Task: estimate the HSE06 result for Cs2KRbTe6 (Cm).
Answer: mixing energy relative to CsRbTe3 and CsKTe3 in the Cmc21 structure 0.579 meV atom⁻¹